{"formula": "InGaZnO4:Sb (R3m) at a doping concentration of 4.9×10²⁰ cm⁻³ (4% of Zn replaced)", "case": "crystal with Ga and Zn in separate layers, periodic array of neutral dopants, at the undoped r2SCAN lattice, site symmetry m, no spin-orbit coupling", "xc": "r2SCAN", "remark": "the same calculation in HSE06 missed its lab check", "c-axis optical effective mass of the undoped host at the same electron density in the rigid-band approximation [m_e]": 0.355, "conductivity effective mass perpendicular to c (pristine host, rigid-band model, same electron density) [m_e]": 0.354}
{"formula": "O vacancy with added H near the HfO2/Si(001) interface", "case": "6.5 Å into the amorphous HfO2 from interface 1, the upper (001) face of Si against HfO2", "xc": "HSE06", "remark": "one site in one model; not checked against measurements", "hydrogen binding energy (positive when bound, relative to the free atom) for a charge-conserving reaction at q = +1 [eV]": 3.67, "binding energy relative to an isolated H atom with the Fermi level at the Si conduction band minimum (positive = bound) [eV]": 3.67}